Calculations on L12 LuAl3 (space group Pm-3m) (+2% biaxial strain in the (001) plane, other dimensions held) with PBEsol yield a lowest optical phonon frequency at Γ (imaginary shown as negative) of 167.4 cm⁻¹.

Calculations on a sheet of PbI2 (-1% biaxial strain in its plane) with PBEsol yield a lowest optical phonon frequency at Γ (imaginary shown as negative) of 65.21 cm⁻¹.

With PBE+D3(BJ), we obtain for theta-CuGa2 a lowest optical phonon frequency at Γ (imaginary shown as negative) of 70.32 cm⁻¹.

With PET-MAD-S 1.6 (machine-learned potential), we obtain for TiSiC2 (space group P63mc, no. 186) (biaxial ε∥ = +1.5%, (0001) plane) a lowest optical phonon frequency at Γ (imaginary shown as negative) of 126.8 cm⁻¹.

Calculations on Ni3HgC (space group Pm-3m, no. 221) with PBE yield a lowest optical phonon frequency at Γ (imaginary shown as negative) of 114.0 cm⁻¹.

Calculations on ordered Sn0.25Si0.75C (space group P3m1, no. 156) (biaxial ε∥ = +1.5%, (0001) plane) with PBEsol yield a lowest optical phonon frequency at Γ (imaginary shown as negative) of 115.2 cm⁻¹ and a one-third of the trace of the high-frequency dielectric tensor of 7.912.

Calculations on Al2PSb (space group R3m) (at 2 GPa) with PET-OMat-S (machine-learned potential) yield a lowest optical phonon frequency at Γ (imaginary shown as negative) of 65.09 cm⁻¹.

With MACE-MPA-0 (machine-learned potential), we obtain for Ge3Se2O4 (space group C2, no. 5) a lowest optical phonon frequency at Γ (imaginary shown as negative) of -81.09 cm⁻¹.

Calculations on IrCo5 (space group Amm2, no. 38) with SevenNet-l3i5 (machine-learned potential) yield a lowest optical phonon frequency at Γ (imaginary shown as negative) of 54.87 cm⁻¹.

Calculations on Ni4AgCuSn2 (space group P4/mmm) with SevenNet-l3i5 (machine-learned potential) (remark: doubtful: it relaxed to a cell whose proportions differ from the given one's by over 8%) yield a lowest optical phonon frequency at Γ (imaginary shown as negative) of 91.17 cm⁻¹.

With PET-OMAD-S (machine-learned potential), we obtain for ordered In0.5Ga0.5P0.5As0.5 (space group P3m1, no. 156) (biaxial ε∥ = +2.4%, (0001) plane) a lowest optical phonon frequency at Γ (imaginary shown as negative) of 53.29 cm⁻¹.

With PBEsol, we obtain for ordered Ba0.5Sr0.5ZrO3 (space group Fm-3m, no. 225) a lowest optical phonon frequency at Γ (imaginary shown as negative) of -148.2 cm⁻¹.